Calculated properties

Calculations on CoNbTe5 (Cmcm, orthorhombic) with r²SCAN+rVV10 yield a DOS at EF with SOC of 0.41 per eV per atom.
Calculations on PdCu2 (I4/mmm, tetragonal) with r2SCAN yield a calculated band gap of 0.00 eV.
With r²SCAN+U+rVV10, we obtain for K2Co(CO3)2·4H2O (P21/c) a single-crystal elastic constant C46 of -1.0 GPa.
With r2SCAN, we obtain for NiPt2Al4 (R-3m) an elastic shear modulus of 52.0 GPa, an E-modulus of 141 GPa, a lateral contraction ratio ν of 0.36, a crystal density of 8.94 g/cm3, a bulk modulus B of 167 GPa and a Ranganathan–Ostoja-Starzewski anisotropy index of 2.0.